Calculated properties

According to r2SCAN+rVV10, V3Sb (110)/PtGe2 (110) has a work of separation W_sep of 4.44 J/m^2, a shortest distance across the interface of 2.39 angstrom and a Φ(film) − Φ(substrate) of -0.657 eV. At the r2SCAN+rVV10 level, LaPt2 (110)/RuO2 (100) shows a work of separation W_sep of 3.25 J/m^2, a shortest distance across the interface of 2.16 angstrom and a Φ(film) − Φ(substrate) of -3.16 eV. At the r2SCAN+rVV10 level, Im-3m V(100) on Cmcm HfSi2(021) shows a work of separation W_sep of 4.07 J/m^2, a shortest distance across the interface of 2.33 angstrom and a Φ(film) − Φ(substrate) of -1.07 eV. At the r2SCAN+rVV10 level, WTe2 (001)/BeS (110) (remark: this method failed a lab check: work of separation) shows a work of separation W_sep of 0.235 J/m^2.